Computed values

a-Ga-Zn-O (cation ratio Ga:Zn = 2:1), H atom (neighbours Ga at 1.66 Å (which has 3 O), Ga at 1.83 Å (4 O); nearest O at 2.77 and 2.79 Å) at an O vacancy holding one H (charge +1; as H on metal; the missing O was bonded to 3 Ga; nearest metals Ga at 1.8 Å, Ga at 1.9 Å, Ga at 2.9 Å, Ga at 3.5 Å and Zn at 3.5 Å); HSE06 on r²SCAN geometries (remark: such values missed their lab check, which had only other elements; a learned potential made the glass); C_Q (e²qQ/h) of ²H: 0.071 MHz; η (EFG): 0.33
non-crystalline In–Ga–Zn oxide with [In]:[Ga]:[Zn] = 2:3:1, H atom (of a hydroxyl; nearest O at 0.975 and 1.94 Å; its O has Ga at 1.88 Å (which has 4 O), In at 2.15 Å (6 O)) at interstitial H (charge +1; as a hydroxyl; nearest metals Ga at 2.4 Å, Ga at 2.6 Å, In at 2.7 Å, Ga at 2.8 Å and Ga at 3.0 Å); r2SCAN (remark: such values missed their lab check, which had only other elements; a learned potential made the glass); C_Q (e²qQ/h) of ²H: 0.259 MHz; η (EFG): 0.08